First-principles data

[PET-MAD-S 1.6 (machine-learned potential)] Ir4In3Sn3 (space group P2/m): ΔEf = -0.22 eV/atom
[vdW-DF2] La3AuN3 (space group P4/mmm): ΔEf = -1.29 eV/atom
[DFT (PBEsol)] Fe5B2 (space group C2/c): ΔEf = -0.27 eV/atom
[PET-MAD-S 1.6 (machine-learned potential)] Sc4AsSb2Bi (space group P2/m): ΔEf = -1.15 eV/atom